DFT results

RPBE at r2SCAN's lattice predicts that B on C's site next to Sn on C's site in C (space group Fd-3m) (charge +1, C3v symmetry) has a mean B–C distance (defect B to 3 C neighbours) of 1.530 Å.